DFT results

- Zn7FeScO10 (R3m): LDA+U, by the generalised Bloch theorem spin-spiral period length 2π/q via the generalized Bloch theorem (GBT) 10 Å
- rhombohedral Mg4VO5 (No. 166): LDA+U, by the generalised Bloch theorem spin-spiral period length 2π/q via the generalized Bloch theorem (GBT) 9 Å
- rhombohedral MnFeIn2O6 (No. 160): LDA+U, by the generalised Bloch theorem spin-spiral period length 2π/q via the generalized Bloch theorem (GBT) 10 Å